First-principles data

H-terminated Si(110) except at the reaction site, reaction GeH3CH3(g) → GeH2CH3* + H* (dissociative adsorption) at two bonded surface atoms (bare Si and bare Si), surface cell area 1.25 nm² by transition-state theory on HSE06-D3(BJ)//r2SCAN+rVV10 with a ωB97M-V cluster correction (remark: r2SCAN+rVV10 missed its lab check on barriers) => log10 of the reaction rate per free site in s⁻¹ from the gas at 1 Torr and 400 °C 1.6, log10 of the reaction rate per free site in s⁻¹ from the gas at 1 Torr and 600 °C 1.7, log10 of the reaction rate per free site in s⁻¹ from the gas at 1 Torr and 800 °C 1.7, log10 of the reaction rate per free site in s⁻¹ from the gas at 1 Torr and 1000 °C 1.8, common logarithm of the rate constant in s⁻¹ for the adsorbed reactant to cross the barrier at 400 °C 8.7, common logarithm of the rate constant in s⁻¹ for the adsorbed reactant to cross the barrier at 600 °C 9.5
α-cristobalite SiO2(101) with 4.9 Q3 silanols (single Si-OH) per nm², reaction O-SiMe3* + NH2 → O-SiMe2(CH2)* + NH3 (hydrogen abstraction by a radical; following O-H* + SiMe3(NMe2) → O-SiMe3* + HNMe2; the grafted Si is bonded to one O of the surface), surface cell area 1.63 nm² by transition-state theory on RPBE//r2SCAN+rVV10 (remark: not checked against measurements; depends on whether the radical takes a hydrogen bond) => log10 of the reaction rate per free site in s⁻¹ from the gas at 1 Torr and 100 °C 0.1, log10 of the reaction rate per free site in s⁻¹ from the gas at 1 Torr and 200 °C 0.8, log10 of the reaction rate per free site in s⁻¹ from the gas at 1 Torr and 300 °C 1.2, log10 of the reaction rate per free site in s⁻¹ from the gas at 1 Torr and 400 °C 1.6